TaIrCoNi in Pmmm / SevenNet-l3i5 (machine-learned potential) / shear modulus (Hill average) 67.48 GPa / Young's modulus (Hill average) 185.8 GPa / Poisson's ratio (Hill average) 0.376 / longitudinal speed of sound in a polycrystal 4.713 km/s / transverse speed of sound in a polycrystal 2.099 km/s / elastic Debye temperature 297.6 K
Co2 Fe1 Ni1 in P4/mmm / EAM (force field) / shear modulus (Hill average) 57.13 GPa / Young's modulus (Hill average) 153.3 GPa / elastic constant C11 192.0 GPa / elastic constant C12 144.8 GPa / elastic constant C13 146.7 GPa / elastic constant C33 190.0 GPa
Ba2 Nb1 O6 Sn1 in P4/mmm / SevenNet-0 (machine-learned potential) / shear modulus (Hill average) 71.56 GPa / Young's modulus (Hill average) 178.1 GPa / elastic constant C11 223.4 GPa / elastic constant C12 57.27 GPa / elastic constant C13 64.22 GPa / elastic constant C33 228.5 GPa
O4 Si1 Te1 in Cmmm / SevenNet-l3i5 (machine-learned potential) / shear modulus (Hill average) 93.02 GPa / Young's modulus (Hill average) 246.5 GPa
Ge1 Si1 in P6₃/mmc / PET-OMAD-S (machine-learned potential) / shear modulus (Hill average) 27.41 GPa / Young's modulus (Hill average) 73.94 GPa / energy relative to the P3m1 structure 258.1 meV/atom / Poisson's ratio (Hill average) 0.349 / longitudinal speed of sound in a polycrystal 4.982 km/s / transverse speed of sound in a polycrystal 2.401 km/s
La1 O6 Sc3 in R3 / RPBE / shear modulus (Hill average) 65.91 GPa / Young's modulus (Hill average) 170.3 GPa / elastic constant C11 258.7 GPa / elastic constant C12 115.6 GPa / elastic constant C13 79.73 GPa
Ir1 Nb1 Ru5 Ta1 in Pmm2 / PET-OMat-S (machine-learned potential) / shear modulus (Hill average) 126.8 GPa / Young's modulus (Hill average) 327.5 GPa
Hf1 N2 W1 in P-6m2 / PET-OMat-S (machine-learned potential) / shear modulus (Hill average) 190.1 GPa / Young's modulus (Hill average) 472.6 GPa / elastic constant C11 561.0 GPa / elastic constant C12 146.6 GPa / elastic constant C13 185.5 GPa / elastic constant C33 608.4 GPa
Al4HfTiO10 in Amm2 / MACE-MPA-0+D3(BJ) (machine-learned potential) / shear modulus (Hill average) 91.11 GPa / Young's modulus (Hill average) 234.1 GPa / Poisson's ratio (Hill average) 0.284 / longitudinal speed of sound in a polycrystal 7.933 km/s / transverse speed of sound in a polycrystal 4.354 km/s / elastic Debye temperature 656.3 K
Cu1 I4 Na3 in P-43m / PW91 / shear modulus (Hill average) 2.16 GPa / Young's modulus (Hill average) 6.24 GPa / elastic constant C44 2.56 GPa
Al2 S2 Se2 Zn1 in Cmm2 / LDA / shear modulus (Hill average) 31.06 GPa / Young's modulus (Hill average) 78.73 GPa / Poisson's ratio (Hill average) 0.268 / longitudinal speed of sound in a polycrystal 5.056 km/s / transverse speed of sound in a polycrystal 2.848 km/s
I8 Ti1 Zr1 in P2 / PET-OMAD-S+D3(BJ) (machine-learned potential) / shear modulus (Hill average) 10.75 GPa / Young's modulus (Hill average) 27.03 GPa